Within r2SCAN, orthorhombic PtRh$_5$ (Cmmm) is found to have a formation energy from the elements of -0.02 eV per atom.